| Crystal | Case | Theory | Result |
|---|---|---|---|
| gas-phase reaction W(C6H6)(CO)3 → W(C6H6)(CO)2 + CO | - | PBE0-D3(BJ) | W-C internuclear distance to the outgoing ligand in the undissociated reactant 1.972 Å; summed Wiberg-Mayer bond order to the departing ligand 1.11; compliance-based force constant of the bond that breaks 326 N/m; sum of Bader atomic charges over the leaving ligand in the reactant -0.38 e; electronic bond dissociation energy without fragment relaxation 297 kJ/mol |
| the gas-phase reaction W(vinyl)F5 → WF5 + vinyl | - | PBE0-D3(BJ) | W-C internuclear distance to the outgoing ligand in the undissociated reactant 2.091 Å; summed Wiberg-Mayer bond order to the departing ligand 0.89; compliance-based force constant of the bond that breaks 253 N/m; sum of Bader atomic charges over the leaving ligand in the reactant -0.24 e; electronic bond dissociation energy without fragment relaxation 333 kJ/mol |
| gas-phase reaction WMe5 → WMe4 + Me | - | PBE0-D3(BJ) | W-C internuclear distance to the outgoing ligand in the undissociated reactant 2.125 Å; summed Wiberg-Mayer bond order to the departing ligand 0.91; compliance-based force constant of the bond that breaks 211 N/m; sum of Bader atomic charges over the leaving ligand in the reactant -0.38 e; electronic bond dissociation energy without fragment relaxation 293 kJ/mol |
| gas-phase reaction W(C2Me2)(CO)5 → W(CO)5 + butyne | C2Me2: 2-butyne, butyne: 2-butyne | PBE0-D3(BJ) | W-C internuclear distance to the outgoing ligand in the undissociated reactant 2.426 Å; summed Wiberg-Mayer bond order to the departing ligand 0.50; sum of Bader atomic charges over the leaving ligand in the reactant -0.02 e; electronic bond dissociation energy without fragment relaxation 177 kJ/mol |
| the gas-phase reaction W(iPr)Cl5 → WCl5 + iPr | - | PBE0-D3(BJ) | W-C internuclear distance to the outgoing ligand in the undissociated reactant 2.178 Å; summed Wiberg-Mayer bond order to the departing ligand 0.80; compliance-based force constant of the bond that breaks 137 N/m; sum of Bader atomic charges over the leaving ligand in the reactant -0.10 e; electronic bond dissociation energy without fragment relaxation 216 kJ/mol |
| the gas-phase reaction W(O)Et4 → W(O)Et3 + Et | - | PBE0-D3(BJ) | W-C internuclear distance to the outgoing ligand in the undissociated reactant 2.199 Å; summed Wiberg-Mayer bond order to the departing ligand 0.74; compliance-based force constant of the bond that breaks 188 N/m; sum of Bader atomic charges over the leaving ligand in the reactant -0.37 e; electronic bond dissociation energy without fragment relaxation 291 kJ/mol |
| gas-phase reaction W(CO)5(py) → W(CO)4(py) + CO | py: pyridine | PBE0-D3(BJ) | W-C internuclear distance to the outgoing ligand in the undissociated reactant 2.036 Å; summed Wiberg-Mayer bond order to the departing ligand 0.86; compliance-based force constant of the bond that breaks 244 N/m; sum of Bader atomic charges over the leaving ligand in the reactant -0.31 e; electronic bond dissociation energy without fragment relaxation 222 kJ/mol |